We ran DFT-r2SCAN on Ga₂PbTe₄ (C2/m) and found that its formation energy is -0.31 eV per atom.
When AuNi₇ (Fm3̄m) is calculated with PBEsol+SOC, the magnetic moment per atom is 0.49 Bohr magnetons per atom.
We ran PET-OMat-S (machine-learned potential) on Ti₆Mn₄FeRu (I4/mmm) and found that its formation energy is -0.39 eV per atom.
When Ge₄S₅Se₃ (Pm) (on the lattice of Pt4S5Se3) is calculated with rVV10 (remark: without LO-TO splitting), the highest optical phonon frequency at Γ is 303 cm⁻¹.
When AlB2N2P (P3m1) is calculated with HISS, the calculated VBM–CBM gap is 0.00 eV.
We ran r2SCAN+rVV10 on SrNiAuZn₂ (Cmcm) and found that its electronic density of states near the Fermi level (within about 0.4 eV) is 0.496 states/eV per atom.
When OF₂ (I4₁/amd) (at 2 GPa) is calculated with PET-OMat-S+D3(BJ) (machine-learned potential), the atomic volume is 14.0 Å^3/atom.
When GaAl3N2P2 (Pm) (+4.5% uniaxial strain along [001], other dimensions held) is calculated with evGW@r2SCAN, the calculated smallest direct gap is 2.033 eV.
When Ti2Cr (Cmcm) (at 8 GPa) is calculated with DFT-HSE06, the calculated VBM–CBM gap is 0.00 eV.
When HgMgSe₂ (Pmc2₁) (+3.6% biaxial strain in the (001) plane) is calculated with DFT-HSE06, the calculated VBM–CBM gap is 1.38 eV.
We ran DFT-r2SCAN on Mo2RhIr (Pmmm) and found that its formation energy is -0.26 eV per atom.
When BiAlF6 (R-3) (at 4 GPa) is calculated with DFT-PBEsol (remark: without LO-TO splitting), the highest optical phonon frequency at Γ is 584 cm⁻¹.